Computed values

zirconium disilicide (Cmcm, #63), titanium diffusion via vacancies, on Zr's site, paired with a vacancy of Zr, axes c < a < b
functional: r2SCAN
Bader charge of Ti (in the lowest state): 1.30 e
magnetic moment of Ti (in the lowest state): 0 μB
relaxation volume (in the lowest state): -15.7 Å³
shortest Ti-Si distance (in the lowest state): 2.59 Å